Calculated properties

r²SCAN+rVV10 gives a surface Al atom (bonded to 5 O, and to Cl of the adsorbate; 0.3 Å below the adsorbate-free surface's top heavy atom) beside intact adsorbed SiMe3Cl on bare α-Al2O3(1-102) (coverage 0.82 per nm²) (remark: at best metastable, as a reacted form is lower) a minimum bond distance r_min(Al–O) of 1.79 angstrom, a d_max(Al–O) of 2.01 angstrom and an aluminum–chlorine bond distance to the adsorbate of 2.49 angstrom.